Calculated properties

According to PBEsol ΔSCF on r²SCAN+rVV10 geometries, a C atom (in C3H9O2Si; bonded to 3 H and O; one of 2 alike) of the adsorbed product of the step O-H* + SiMe(OMe)3 → O-SiMe(OMe)2* + MeOH on α-cristobalite SiO2(101) surface with 4.9 single silanol groups per nm² (adsorbed at a surface density of 0.61 × 10¹⁴ per cm²) (remark: not checked against measurements; the product may have lower forms) has a core-level C 1s binding-energy shift (relative to C bonded to 3 H and O in gaseous SiMe(OMe)3) of 0.15 eV.